Calculated properties

| formula | space group | system | functional | remark | result |
|---|---|---|---|---|---|
| ordered Ga₀.₄Al₀.₆N | R3m, no. 160 | neutral native nitrogen interstitial (Nᵢ), 40-atom cell, chemical potentials of the pure elements | r2SCAN meta-GGA | - | E_f 4.8 eV |
| MnFe₄CoNi₂ | P2/m, no. 10 | neutral antisite manganese on the nickel sublattice (MnNi), calculated in a cell of 32 atoms | DFT (PBEsol) | doubtful | mean density of states in a window of roughly ±0.4 eV centred on E_F 1.160 states/eV per atom; spin polarisation in the vicinity of the Fermi level -2.16 %; total spin magnetic moment of the cell 30.41 μB; largest local spin magnetic moment μ_spin 2.271 μB |
| Hf₅Co₂Au | I4/mcm, no. 140 | neutral native hafnium interstitial (Hfᵢ), calculated in a cell of 32 atoms | r2SCAN meta-GGA | - | maximum atomic displacement in the host lattice 1.707 angstrom |
| Mg₂CrCo₃S₈ | R-3m, no. 166 | substitutional zinc impurity at the cobalt site (ZnCo), 1 out of 6 | DFT (PBEsol) | not the ground state; doubtful: the moment doesn't fit the electron count, so bands are partly filled on this k-mesh | theoretical HOMO-LUMO energy gap ΔE_HL 0.000 eV |
| IrCo₄Pt(10-10) surface | P-3m1, no. 164 | d_slab = 9.0 Å | DFT (PBEsol) | - | workfunction 5.0 eV |
| YPt₂Ge | P6₃/mmc, no. 194 | neutral antisite germanium on the yttrium sublattice (GeY), calculated in a cell of 32 atoms | r2SCAN+SOC | - | mean density of states in a window of roughly ±0.4 eV centred on E_F 0.376 states/eV per atom |
| Ti2SbTe2 | R-3m | neutral Te interstitial, 35-atom cell, from the pure elements | PET-OMAD-S (machine-learned potential) | doubtful: it includes the strain energy of another functional's geometry | E_f 1.6 eV |
| ditantalum pentoxide | Pbam, no. 55 | - | r2SCAN meta-GGA | doubtful | directionally averaged hole effective mass (harmonic mean) 4.714 m₀ |
| NbNi₈(100) surface | I4/mmm, no. 139 | d_slab = 7.5 Å | DFT (PBEsol) | - | workfunction 4.8 eV |
| NbVSi(001) surface | Pnma, no. 62 | d_slab = 7.9 Å | HSE06 hybrid DFT | - | theoretical band gap 0.0 eV |
| Ru₃PtCu₂Al₂ | Fmmm, no. 69 | - | BEEF-vdW | doubtful: the cell and its end members may not have kept one structure | enthalpy of mixing ΔH_mix from the P4/mmm end members Pt₂CuAl and Ru₂CuAl 16.50 meV per atom |
| RhAgF₆ | R-3, no. 148 | - | vdW-DF2 | - | mean density of states in a window of roughly ±0.4 eV centred on E_F 0.665 states/eV per atom; spin polarisation in the vicinity of the Fermi level -45.43 %; largest local spin magnetic moment μ_spin 0.860 μB |